- amorphous Al₀.₅Si₀.₂Hf₀.₁₈La₀.₁₂O₁.₆₉: r²SCAN+rVV10 (remark: a learned potential made the glass) mass density 4.87 g cm⁻³
- amorphous Si₀.₅₆B₀.₂₄Sr₀.₂O₁.₆₈: DFT-r2SCAN (remark: a learned potential made the glass) static dielectric constant ε0 5.815
- amorphous Hf₀.₄₇Al₀.₃₃Si₀.₂O₁.₈₄: r²SCAN+rVV10 (remark: a learned potential made the glass) mass density 6.222 g cm⁻³, modulus of elasticity 133.328 GPa, cation coordination number (mean) 5.319, average bond length 1.949 Å, E_form -3.397 eV atom⁻¹
- amorphous Ta₀.₃₄Zr₀.₃Y₀.₂Sc₀.₁₆O₁.₉₉: r²SCAN+rVV10 (remark: a learned potential made the glass) Cahill-Pohl minimum thermal conductivity at 300 K 0.92 W/mK, high-T Cahill-Watson-Pohl minimum thermal conductivity 1.0 W/mK, compressional wave velocity 5.01 km/s, shear wave velocity 2.58 km/s